Simulation summary

compound; case; theory; remark; strain-induced shift in formation energy under -2% in-plane biaxial strain on (001), charge state q = 0 [meV]
rhombohedral lanthanum aluminium oxide; Cr substitutional on Al (CrAl), lowest-energy configuration for each charge state; HSE06 hybrid DFT; "rough, as the host's stress is far from linear; the supercell may bias an open shell's anisotropy; it may have changed its form; not checked against measurements"; 164